DFT results

CH2F2 on Ru(0001) with every fcc hollow filled by H, molecularly adsorbed at 0.99 per nm²
functional: r²SCAN+rVV10
slab deformation energy: 0.00 eV
deformation energy of the adsorbate: 0.00 eV
interaction energy of the deformed adsorbate and surface: -0.24 eV
change in nonlocal dispersion energy on adsorption: -0.17 eV
change in zero-point energy upon adsorption: 0.01 eV
highest adsorbate harmonic frequency: 3097 1/cm

gaseous GeHMeCl2⁺, doublet, cation of: dichloro(methyl)germane
functional: ωB97X-D3(BJ)
distance from central Ge to ligand H: 1.515 Å
d(Ge–C): 1.906 Å
distance from central Ge to ligand Cl: 2.208 Å
C–Ge–Cl angle: 113 degrees
C–Ge–H angle: 128 degrees
Cl–Ge–Cl valence angle: 73 degrees

MgAgSb (F-43m), r2SCAN structure
functional: HSE06
remark: without dispersion, so weakly bound layers or chains may lie too far apart
v_F (Fermi-surface average): 7.15 ×10⁵ m/s

PtO2* on Pt(111)
functional: detailed balance with unit sticking on rev-vdW-DF2
remark: this method missed its lab check on binding energies
log₁₀ of the desorption rate coefficient in s⁻¹ at 200 °C: -14.3
log₁₀ of the desorption rate coefficient in s⁻¹ at 300 °C: -8.8
log₁₀ of the desorption rate coefficient in s⁻¹ at 400 °C: -5.0

wurtzite AlN (P63mc), vacancy of Al, net spin 2 μB at charge -1 and 1 μB at charge -2
functional: DD-r²SCAN
mass-weighted atomic displacement between the relaxed -1 and -2 charge states: 1.24 amu^½ Å
maximum ionic displacement between the -1 and -2 charge states: 0.12 Å

4H-SiC, C-site Ir (Ir_C), 4H polytype, quasicubic carbon site, +1 charge state, defect density 1 × 10²⁰ cm⁻³, without phonon-electron scattering
functional: HSE06 (partly with r²SCAN force constants) + T-matrix and Boltzmann transport
remark: the same calculation in r2SCAN missed its lab check on dopants that give free carriers; from a small supercell, whose images affect the defect strongly
mean phonon-defect scattering rate at 2 THz (mass perturbation only): 4.9 ns⁻¹
mean phonon-defect scattering rate at 3 THz (mass perturbation only): 64 ns⁻¹
mean phonon-defect scattering rate at 4 THz (mass perturbation only): 800 ns⁻¹
mean phonon-defect scattering rate at 6 THz (mass perturbation only): 140 ns⁻¹
mean phonon-defect scattering rate at 8 THz (mass perturbation only): 63 ns⁻¹
mean phonon-defect scattering rate at 12 THz (mass perturbation only): 80 ns⁻¹

OH on NiAl(110) with mixed Al/Ni termination, simulation cell of 0.94 nm² in the surface plane
functional: r²SCAN+rVV10//rev-vdW-DF2
remark: not checked against measurements; lies above a mixture of thinner and denser layers in rev-vdW-DF2
integral formation energy per adsorbate at 4.3 nm⁻², H2O(g)/H2(g) references: -0.92 eV
integral formation energy per adsorbate at 6.4 nm⁻², H2O(g)/H2(g) references: -0.93 eV
integral formation energy per adsorbate at 8.5 nm⁻², H2O(g)/H2(g) references: -0.94 eV

NiCp2 adsorbed on bare Rh(111), molecularly adsorbed at 1.01 per nm²
functional: r²SCAN+rVV10
remark: partly dissociated, with a bond stretched by over 18%; the clean slab may have lower forms
slab deformation energy: 0.58 eV
deformation energy of the adsorbate: 5.93 eV
interaction energy of the deformed adsorbate and surface: -10.09 eV
change in nonlocal dispersion energy on adsorption: -1.21 eV

CH2NH2* → CH2NH* + H* on the Si-terminated tetragonal MoSi2(112) surface
functional: RPBE//rev-vdW-DF2
remark: the surface itself rearranges
activation barrier relative to the adsorbed reactant: 1.28 eV

a free-standing (011) film of 8 cation layers cut from polar orthorhombic (Pca21) HfO2, polar axis c, with 1 × (O replaced by 2 F) on each face per 37 Å² cell
functional: r²SCAN+rVV10
remark: not checked against measurements; includes the effect of the field from its faces' net charge; it may have no barrier to the lower form; only metastable
surface excess energy per unit area, averaged over the top and bottom surfaces and referenced to the crystal and free HF and H2O at 0 K: 0.817 J/m2
E_rel w.r.t. bulk monoclinic P21/c, HF(g) and H2O(g) at 0 K: 281.6 meV per cation
energy relative to the most stable structure found for this film: 14 meV per cation

aqueous [VO(O2)(H2O)4]⁺, distorted pentagonal bipyramidal, singlet, ligand bound by 2 O; ligand, in any protonation state: peroxide
functional: B3LYP-D4/C-PCM with no outer waters
highest harmonic vibrational frequency: 3827 1/cm

the reaction HCO* → CH* + O* on Si-terminated PtSi(011) (axes b < a < c)
functional: optB88-vdW//rev-vdW-DF2
remark: not checked against measurements; the surface itself rearranges
ΔE_r (each adsorbed species calculated separately): 0.01 eV